Formula & Symmetry & Case & Functional & Remark & Result \\
\hline
OH⁺ + TaO + 2e⁻ fragmentation channel of gas-phase TaO(OH) under electron impact & - & - & PBE0-D3(BJ)//ωB97X-D3(BJ) & not checked against measurements & thermochemical threshold energy at 0 K 18.00 eV \\
oxygen interstitial (O_i) in low-density amorphous InGaZnO4, density 5.24 g/cc & - & mean value over the sites & DD-PBE0 & a learned potential made the glass; not checked against measurements, and a related check on crystals missed & transition level below conduction band (0/-2) 1.58 eV; transition level above valence band (0/-2) 2.19 eV \\
bixbyite In2O3 & Ia-3 & iron substituting for indium, charge 0, spin 5/2, on the In site with 6 O at a mean 2.19 Å, about C2 symmetry, nucleus: O with 1 Fe at 2.09 Å and 3 In at 2.16 to 2.24 Å, 2.09 Å from the atom with the most spin, mean of 2 alike & r²SCAN on HSE06 geometries & in a test radical the isotropic part was over 25% off the all-electron value & isotropic ¹⁷O hyperfine coupling a -12.9 MHz; axial ¹⁷O hyperfine coupling b (A∥ = a + 2b) -2.92 MHz \\
Al3Sc & Pm-3m & free-standing 1.18 nm thick (111) film, 5 atomic layers, with 3.5 F atoms/nm² adsorbed in an ordered layer on the top face, 300 K, current along [1-21] & PBEsol on rescaled r²SCAN geometries & not checked against measurements & ballistic conductance per width (Fermi level shifted by -0.2 eV) 5.41 G₀/nm; ballistic conductance per width (Fermi level shifted by -0.1 eV) 4.21 G₀/nm; ballistic conductance per width (Fermi level shifted by +0.1 eV) 4.79 G₀/nm; ballistic conductance per width (Fermi level shifted by +0.2 eV) 5.04 G₀/nm \\
Rh(cyclo[C(CHCH3)CHCHCHCH])(cod) adsorbed on Rh(111) & - & cod: 1,5-cyclooctadiene & r²SCAN+rVV10//rev-vdW-DF2 & the same calculation in rev-vdW-DF2 missed its lab check; some starts fell apart, so it may be short-lived; the slab's lower magnetic state isn't used & formation energy (against Rh(s), CH4(g) and H2(g)) 13.43 eV \\
gas-phase reaction BH2(SiH3) → BH2 + SiH3 & - & - & a collision-limit estimate on ωB97M-V//PBE0-D3(BJ) & not checked against measurements & log10 of an upper bound on the high-pressure rate constant in s⁻¹ (200 °C) -23.0; log10 of an upper bound on the high-pressure rate constant in s⁻¹ (300 °C) -15.9; log10 of an upper bound on the high-pressure rate constant in s⁻¹ (400 °C) -11.0 \\
α-cristobalite SiO2(101) with 4.9 single silanols per nm² & - & band of the O-H stretch of hydrogen-bonded OH bonded to Si (the higher in wavenumber of 2 such; one mode per cell) at the reacting site after the step O-H* + SiPh(OMe)3 → O-SiPh(OMe)2* + MeOH, 1.6 nm² cell & r²SCAN+rVV10 & not checked against measurements; the product may have lower forms & infrared intensity (per cell, field normal to the surface) 140 km/mol \\
neutral Ru atom interacting with a neutral Rh atom in vacuum & - & head-on impact, CM-frame energies, lowest electronic state obtained & scalar-relativistic PBE0 & not checked against measurements & distance of closest approach (at 1 eV) 1.765 Å; distance of closest approach (at 3 eV) 1.682 Å; distance of closest approach (at 10 eV) 1.530 Å; distance of closest approach (at 30 eV) 1.346 Å; distance of closest approach (at 100 eV) 1.122 Å; distance of closest approach (at 300 eV) 0.910 Å \\